| formula | symmetry | theory | result |
|---|---|---|---|
| IrN2O7 | P1 | r2SCAN+rVV10 | largest atomic moment 0.57 μB; magnetisation 0.00 T; size of the spin polarisation at Fermi level 0.00 %; lead of parallel spins over the best other order -10 meV per magnetic atom |
| TiTcO₄ | No. 109 | HSE06 | calculated least direct gap 1.76 eV |